monoclinic Hf6TaNbAl4 (C2/m); GGA-PBEsol; E_form -0.27 eV/atom
trigonal InB2N3 (P3m1); r²SCAN; E_form -0.15 eV/atom
Ir3PtGa4 (P4/mmm); PET-OMat-S (machine-learned potential); E_form -0.40 eV/atom
tetragonal AuInS2 (P42/m); MACE-MPA-0 (machine-learned potential); E_form -0.38 eV/atom
orthorhombic BiSbOSe2 (Cmc21); GGA-PBEsol; E_form -0.57 eV/atom
orthorhombic Ca2MgIn3Zn4 (C222); PET-OMAD-S (machine-learned potential); E_form -0.28 eV/atom
tetragonal Ag2CdZrTe4 (I-42m); r²SCAN; E_form -0.47 eV/atom
ZrMo3S4Se2Te2 (P1); rVV10 (remark: doubtful: it relaxed to a cell whose proportions differ from the given one's by over 8%); E_form -0.75 eV/atom
orthorhombic Ti6HfV2In3 (Cmmm); LDA (remark: doubtful: it includes the strain energy of another functional's geometry); E_form -0.12 eV/atom
cubic LiNbPtCd (F-43m); rSCAN; E_form -0.36 eV/atom
Zr3Ni2Ga (P4/mmm); r²SCAN; E_form -0.41 eV/atom
rhombohedral CsRbK2BeAs2 (R3m); TM; E_form -0.39 eV/atom
tetragonal TaPd (P4/mmm); LDA; E_form -0.35 eV/atom
PtSiGe (Pmn21); r²SCAN; E_form -0.38 eV/atom
AuSnSb (F-43m); PET-OMat-S (machine-learned potential); E_form -0.08 eV/atom
orthorhombic Zr3SeS (Cmcm); r2SCAN+rVV10; E_form -1.35 eV/atom
rhombohedral In2Sc3N5 (R3m); GGA-PBEsol; E_form -1.01 eV/atom
half-Heusler ZrPtPb; GGA-PBEsol; E_form -0.76 eV/atom
orthorhombic MnNiIrSn (Pmmm); MACE-MPA-0 (machine-learned potential); E_form -0.16 eV/atom
trigonal VSnS2Se2 (P-3m1); HSE06 (remark: doubtful: it includes the strain energy of another functional's geometry); E_form -0.62 eV/atom
tetragonal BeZn3Se4 (I-42m); PET-OMat-S+D3(BJ) (machine-learned potential); E_form -0.68 eV/atom
orthorhombic Pd2CuAl (Cmmm); r2SCAN+SOC; E_form -0.60 eV/atom
Ba2In6BiSb (Amm2); r²SCAN; E_form -0.44 eV/atom
cubic LaYPtPd (F-43m); PET-OMat-S (machine-learned potential); E_form -0.95 eV/atom